Calculated properties

Calculations on the V_O-S_O complex in monoclinic HfO2 (3-fold Hf-coordinated O site (mean distance 2.08 Å) and 3-fold Hf-coordinated O site (mean distance 2.08 Å), total magnetic moment 1 μB for q = +3 and 0 μB for q = +2, metastable configuration for q = +2) with r²SCAN (remark: it has rearranged away from the named sites; one charge is never the lowest (negative U); from an extrapolated curve; such values missed their lab check) yield a reorganization energy in charge state +3, from the optimized geometry of charge state +2 of 0.88 eV and an electron–phonon coupling strength (Huang–Rhys factor) in charge state +3, from the geometry of charge state +2 of 25.